DFT results

At the rev-vdW-DF2 level, cyclo-CCH(O)CH₂CH₂CCHCH₂CH₂ adsorbed on Ir(111) shows a q_ads (Bader) of -0.68 e, a ΔΦ_ads at an area of 1.03 nm² per adsorbate of -1.21 eV and a wavenumber of the stiffest harmonic adsorbate mode of 2998 cm-1.
According to PBE0-D3(BJ)//ωB97X-D3(BJ), the product complex of the gas-phase ligand exchange WF6 + Al(N(CH3)2)3 → W(N(CH3)2)F5 + Al(N(CH3)2)2F (singlet) (remark: not checked against measurements) has a 298 K enthalpy referenced to the isolated reactants of -147.1 kJ mol⁻¹.